Simulation summary

r2SCAN meta-GGA predicts that the (010) surface plane of Pd6AuSb2 (space group C2/m) (slab thickness = 6.2 Å) has a work function of 4.78 eV. HISS predicts that the (110) surface plane of MgRuCoSi (space group F-43m) (slab thickness = 12.3 Å) has a work function of 4.10 eV. BEEF-vdW gives Fe incorporated on the Ni sublattice (site 1 of 2) in Zr2Ni2P3 (space group P-1) (1 out of 8) (remark: doubtful: it includes the strain energy of another functional's geometry) a substitution energy of 0.38 eV. SevenNet-l3i5 (machine-learned potential) gives TlCuF3 (space group I4/mcm) a shear modulus (Hill average) of 14.96 GPa, a Young's modulus (Hill average) of 39.37 GPa, an elastic constant C11 of 45.51 GPa, an elastic constant C12 of 12.55 GPa, an elastic constant C13 of 39.90 GPa and an elastic constant C33 of 119.7 GPa.